DFT (r2SCAN) run on α-quartz silica, complex formed by a silicon-site vacancy and a sulfur substitutional on oxygen, charge 0, C1 symmetry, local vibrational mode: the 2nd highest of 2, mostly of atoms other than the defect's S, in a phonon gap (remark: its lab check passed, but had no case like this; the defect's name may not fit its relaxed structure) finished: mode frequency (harmonic) = 923 1/cm, vibrational frequency in the harmonic approximation with the defect's sulfur-32 replaced by sulfur-34 = 921 1/cm